{"formula": "LiCa2SiN3", "sg": "P21/c", "xc": "DFT-r2SCAN", "energy spacing of the two uppermost valence bands [eV]": 0.00}
{"formula": "K2PbIn2O6", "sg": "C2/m", "xc": "DFT-r2SCAN", "energy spacing of the two uppermost valence bands [eV]": 0.00}
{"formula": "LiIn2AsSe2", "sg": "I-4m2", "xc": "r²SCAN+rVV10", "energy spacing of the two uppermost valence bands [eV]": 0.00}
{"formula": "Tl2SnCl5F", "sg": "I4mm", "xc": "r²SCAN+rVV10", "energy spacing of the two uppermost valence bands [eV]": 0.17}
{"formula": "C10H18O4", "sg": "P2_1/c", "xc": "r²SCAN+rVV10", "energy spacing of the two uppermost valence bands [eV]": 0.00}
{"formula": "CdInGaTe2Se2", "sg": "C2", "xc": "r²SCAN+rVV10", "energy spacing of the two uppermost valence bands [eV]": 0.08}
{"formula": "Sr8Bi4H2O", "sg": "I4/mmm", "xc": "r²SCAN+rVV10", "energy spacing of the two uppermost valence bands [eV]": 0.00}
{"formula": "Ti2ON2", "sg": "P1", "xc": "DFT-r2SCAN", "energy spacing of the two uppermost valence bands [eV]": 0.01}
{"formula": "K2MgGeSe4", "sg": "I-42m", "xc": "r²SCAN+rVV10", "energy spacing of the two uppermost valence bands [eV]": 0.00}
{"formula": "CuAlI2Br2", "sg": "C2", "xc": "r²SCAN+rVV10", "energy spacing of the two uppermost valence bands [eV]": 0.00}
{"formula": "Na2Ge3P3", "sg": "C2/m", "xc": "DFT-r2SCAN", "energy spacing of the two uppermost valence bands [eV]": 0.00}
{"formula": "MgCdZn2S4", "sg": "I-42m", "xc": "DFT-r2SCAN", "energy spacing of the two uppermost valence bands [eV]": 0.00}
{"formula": "SrCO3", "sg": "P21/m", "xc": "DFT-r2SCAN", "energy spacing of the two uppermost valence bands [eV]": 0.38}
{"formula": "CaSnO2S", "sg": "P4mm", "xc": "DFT-r2SCAN", "energy spacing of the two uppermost valence bands [eV]": 0.00}
{"formula": "praseodymium zirconate pyrochlore", "xc": "DFT-r2SCAN", "energy spacing of the two uppermost valence bands [eV]": 0.00}
{"formula": "CsLuP2Se7", "sg": "C2", "xc": "r²SCAN+rVV10", "energy spacing of the two uppermost valence bands [eV]": 0.10}
{"formula": "C9H3F5O2", "sg": "P-1", "xc": "r²SCAN+rVV10", "energy spacing of the two uppermost valence bands [eV]": 0.00}
{"formula": "calcium wolframate (CaWO4)", "sg": "I4_1/amd", "xc": "DFT-r2SCAN", "energy spacing of the two uppermost valence bands [eV]": 0.03}
{"formula": "SmCuW2O8", "sg": "P-1", "xc": "DFT-r2SCAN", "energy spacing of the two uppermost valence bands [eV]": 0.04}
{"formula": "Cs3LaTm2Se6", "sg": "C2/m", "xc": "r²SCAN+rVV10", "energy spacing of the two uppermost valence bands [eV]": 0.00}
{"formula": "zinc tin diphosphide (ZnSnP2)", "sg": "P-4m2", "xc": "DFT-r2SCAN", "energy spacing of the two uppermost valence bands [eV]": 0.00}
{"formula": "C22H24N2O18", "sg": "P-1", "xc": "r²SCAN+rVV10", "energy spacing of the two uppermost valence bands [eV]": 0.01}
{"formula": "Cs5S2F", "sg": "C2/c", "xc": "r²SCAN+rVV10", "energy spacing of the two uppermost valence bands [eV]": 0.00}
{"formula": "AlPO4", "sg": "P6222", "xc": "DFT-r2SCAN", "energy spacing of the two uppermost valence bands [eV]": 0.00}